DFT results

At the r²SCAN level, Sr5VSb4 [R3] shows a density of 4.81 g/cm³, an energy above competing phases of 52 meV/atom and a cohesive energy of 3.46 eV/atom.
According to r²SCAN, Ba2CuInS4 [P21/c] has a density of 4.41 g/cm³, an energy above competing phases of 48 meV/atom and a cohesive energy of 4.28 eV/atom.
According to r2SCAN+rVV10, MgGe2Se5 [C2] has a density of 4.74 g/cm³, an energy above competing phases of 30 meV/atom and a cohesive energy of 3.50 eV/atom.
At the r2SCAN+U level, Ni2WO5 [P-1] shows a density of 7.52 g/cm³ and an energy above competing phases of 55 meV/atom.
At the r²SCAN level, YCu4Au [F-43m] shows a density of 10.16 g/cm³, an energy above competing phases of -15 meV/atom, a cohesive energy of 4.19 eV/atom and a states at Fermi level of 0.55 per eV per atom.
At the r²SCAN level, Rh2Sb [Pnma] shows a density of 11.26 g/cm³, an energy above competing phases of 6 meV/atom, a cohesive energy of 4.82 eV/atom and a states at Fermi level of 0.61 per eV per atom.
According to r²SCAN, Ba2Hf7O16 [R-3] has a density of 9.14 g/cm³, an energy above competing phases of 46 meV/atom and a cohesive energy of 7.46 eV/atom.
At the r2SCAN+rVV10 level, Mn2GeTaSe6 [P3] shows a density of 6.13 g/cm³, an energy above competing phases of 44 meV/atom and a cohesive energy of 4.25 eV/atom.
At the r2SCAN+rVV10 level, InSn2Te [P-3m1] shows a density of 5.56 g/cm³, an energy above competing phases of 18 meV/atom, a cohesive energy of 3.19 eV/atom and a states at Fermi level of 0.00 per eV per atom.
At the r²SCAN level, Sr2Zn2SiN4 [P21/c] shows a density of 4.79 g/cm³, an energy above competing phases of 59 meV/atom and a cohesive energy of 4.17 eV/atom.
At the r2SCAN+U level, lanthanum cobaltate [P21/m] shows a density of 7.09 g/cm³ and an energy above competing phases of -29 meV/atom. Experimentally, LaCoO3 (R-3c) has a density of 7280 kg/m³, or 7.28 g/cm³ (298 K, theoretical density from lattice constants).
At the r²SCAN level, Sr4Y4(P2Se6)Se8 [P-1] shows a density of 4.00 g/cm³ and a cohesive energy of 4.48 eV/atom.